Simulation summary

Formula & System & Method & IP [eV] \\
\hline
BaCaAsF & (101)-oriented slab, about 8 Å thick (on the ordered crystal's own axes), with Pb for the outermost Ca & DFT-LDA & 4.00 \\